DFT results

At the r2SCAN+rVV10 level, a neutral Pb atom on Ge's site in hydrogen-passivated germanium (001) surface with 2×1 periodicity (1.28 nm² surface cell) (remark: this method missed its lab check) shows a segregation energy from the ninth atomic layer to the top atomic layer (negative if favourable) of -0.04 eV, a segregation energy from the ninth atomic layer to the second atomic layer (negative if favourable) of -0.18 eV, a segregation energy from the ninth atomic layer to the third atomic layer (between the dimer rows) (negative if favourable) of -0.28 eV, a segregation energy from the ninth atomic layer to the third atomic layer (under a dimer row) (negative if favourable) of 0.11 eV, a segregation energy from the ninth atomic layer to the fourth atomic layer (between the dimer rows) (negative if favourable) of -0.18 eV and a segregation energy from the ninth atomic layer to the fourth atomic layer (under a dimer row) (negative if favourable) of 0.17 eV.